Task: estimate the PBEsol ΔSCF on r²SCAN+rVV10 geometries result for a surface Cu atom (bonded to 9 Cu, and to P of the adsorbate; 0.1 Å above the adsorbate-free surface's top heavy atom) beside intact adsorbed PCl3 on bare Cu(111) (coverage 1.14 per nm²) (remark: its lab check passed, but had no case like this; at best metastable, as a reacted form is lower).
Answer: Cu 2p3/2 core-level binding energy (CLBE, Fermi-level reference, aligned to one measured peak) 933.28 eV and Cu 2p3/2 binding energy shift relative to the substrate peak 0.47 eV